Calculated properties

crystal & symmetry & case & method & result & experimental value \\
\hline
Ni2ZnAl & Fm-3m & - & GGA-PBE & density 7.20 g/cm³; cohesive energy 3.96 eV/atom; states at Fermi level 0.53 per eV per atom & - \\
LiAgCrF$_{6}$ & C2 & - & r2SCAN+U & density 4.36 g/cm³; energy above competing phases -6 meV/atom & - \\
FeBe$_{5}$ & F-43m & no spin & r²SCAN & density 3.46 g/cm³; cohesive energy 3.92 eV/atom; states at Fermi level 0.89 per eV per atom & FeBe5 (phase not stated): density = 3.289 g/cm³ (X-ray density) \\
BiTeBr & Pnma & - & r2SCAN+rVV10 & density 6.87 g/cm³; energy above competing phases 28 meV/atom; cohesive energy 2.70 eV/atom & BiTeBr (P3m1): density = 6.65 g/cm³ \\
LaB3O6 & P21 & - & r²SCAN & density 4.95 g/cm³; energy above competing phases 15 meV/atom; cohesive energy 6.92 eV/atom & LaB3O6 (C2/c): density = 4.219 g/cm³ (single crystal, calculated from X-ray cell) \\
SiH$_{2}$F$_{2}$ & Amm2 & - & optB86b-vdW & density 1.19 g/cm³ & - \\
K$_{2}$CuAuBr$_{6}$ & P2$_{1}$ & - & r2SCAN+rVV10 & density 4.74 g/cm³; energy above competing phases 31 meV/atom; cohesive energy 2.83 eV/atom & - \\
CuBe$_{2}$AlSe$_{4}$ & I-42m & - & r²SCAN & density 4.55 g/cm³; energy above competing phases 25 meV/atom; cohesive energy 3.97 eV/atom & - \\
Gd$_{3}$O$_{4}$F & R-3m & - & r²SCAN & density 8.21 g/cm³; energy above competing phases 26 meV/atom; cohesive energy 6.88 eV/atom & - \\
TiV$_{3}$C$_{4}$ & Pm-3m & - & r²SCAN & density 5.62 g/cm³; energy above competing phases 65 meV/atom; cohesive energy 6.78 eV/atom; states at Fermi level 0.49 per eV per atom & - \\
HfIrGe & Pnma & - & GGA-PBE & density 14.65 g/cm³; energy above competing phases -79 meV/atom; cohesive energy 6.64 eV/atom; states at Fermi level 0.64 per eV per atom & - \\
MgZrS2 & R-3m & no spin & r²SCAN & density 4.24 g/cm³; cohesive energy 4.90 eV/atom; states at Fermi level 0.26 per eV per atom & - \\
SiBCP & R3m & - & GGA-PBE & density 3.05 g/cm³; energy above competing phases 42 meV/atom; cohesive energy 5.81 eV/atom; states at Fermi level 0.05 per eV per atom & - \\
NaSH (sodium bisulfide) & R3m & - & r²SCAN & density 1.83 g/cm³; energy above competing phases -88 meV/atom; cohesive energy 2.93 eV/atom & NaSH (R-3m): density = 1.79 g/cm³ (given as specific gravity) \\
YFeCo & Imma & - & GGA-PBEsol & density 7.49 g/cm³; states at Fermi level 0.96 per eV per atom & - \\
YPtSi & Pnma & - & GGA-PBE & density 9.19 g/cm³; energy above competing phases 7 meV/atom; cohesive energy 5.97 eV/atom; states at Fermi level 0.45 per eV per atom & - \\
Ni$_{3}$F$_{10}$ & P-1 & - & r2SCAN+U & density 4.05 g/cm³; energy above competing phases 49 meV/atom; states at Fermi level 0.23 per eV per atom & - \\
BaTaO$_{2}$N (BTON) & Pmc2$_{1}$ & - & GGA-PBE & density 8.35 g/cm³; energy above competing phases -40 meV/atom; cohesive energy 6.68 eV/atom & - \\
Re$_{3}$MnRu & C2/m & - & r²SCAN & density 16.73 g/cm³; cohesive energy 6.44 eV/atom; states at Fermi level 0.809 per eV per atom & - \\
RbInSn$_{2}$ & P2$_{1}$2$_{1}$2$_{1}$ & - & r²SCAN & density 5.43 g/cm³; cohesive energy 2.64 eV/atom & - \\
Ni$_{2}$Be$_{3}$Si & P-3m1 & - & GGA-PBE & density 5.04 g/cm³; energy above competing phases 42 meV/atom; cohesive energy 4.55 eV/atom; states at Fermi level 0.25 per eV per atom & - \\
TaW$_{2}$ & C2/m & - & GGA-PBE & density 18.16 g/cm³; energy above competing phases -30 meV/atom; cohesive energy 8.42 eV/atom; states at Fermi level 0.41 per eV per atom & - \\
Ba$_{2}$NiF$_{6}$ & I4/mmm & - & r2SCAN+rVV10 & density 5.67 g/cm³; energy above competing phases -15 meV/atom; cohesive energy 5.24 eV/atom & - \\
Y$_{3}$Ag$_{3}$Sn$_{2}$Se$_{8}$ & R-3m & - & r2SCAN+rVV10 & density 6.17 g/cm³; energy above competing phases 45 meV/atom; cohesive energy 4.34 eV/atom & - \\
Na2Mn3S4 & I-42m & - & r²SCAN & density 2.65 g/cm³; cohesive energy 3.82 eV/atom & - \\
Mg$_{5}$GeAs$_{2}$ & R-3m & - & r2SCAN+rVV10 & density 3.38 g/cm³; energy above competing phases 26 meV/atom; cohesive energy 3.00 eV/atom & - \\
Li$_{2}$CrO$_{4}$ (dilithium chromate) & Fddd & - & GGA-PBE & density 2.14 g/cm³; cohesive energy 4.89 eV/atom & Li2CrO4 (phenacite structure, R-3): density = 2.426 g/cm³ \\
AgBa2GaO5 & P4/mmm & - & r²SCAN & density 6.84 g/cm³; energy above competing phases 71 meV/atom; cohesive energy 4.62 eV/atom; states at Fermi level 0.08 per eV per atom & - \\
NaCuFe2S4 & I-42m & - & r²SCAN & density 3.38 g/cm³; energy above competing phases 52 meV/atom; cohesive energy 3.94 eV/atom & - \\
EuIF & P4/nmm & - & r²SCAN & density 6.06 g/cm³; energy above competing phases -60 meV/atom; cohesive energy 4.48 eV/atom & - \\
NaCoSnO$_{4}$ & P2$_{1}$/c & - & r²SCAN & density 6.03 g/cm³; energy above competing phases 42 meV/atom; cohesive energy 4.59 eV/atom & - \\
U$_{2}$Pd$_{2}$Sn & P4/mbm & - & r²SCAN & density 11.77 g/cm³; energy above competing phases 27 meV/atom; cohesive energy 4.98 eV/atom; states at Fermi level 1.00 per eV per atom & - \\